formula & system & functional & remark & ⁶⁷Zn quadrupole coupling constant (C_Q) [MHz] & electric field gradient asymmetry parameter \\
\hline
a-InGaZnO4 (low density, 5.53 g/cc) & Zn atom (bonded to 4 O; 3.95 Å from the defect) at an O vacancy holding one H (charge +1; as H on metal; the missing O was bonded to 3 In and 1 Ga; nearest metals Ga at 1.9 Å, In at 2.3 Å, In at 2.4 Å, In at 2.5 Å and In at 3.0 Å) & r²SCAN & such values missed their lab check; a learned potential made the glass & -23.9 & 0.73 \\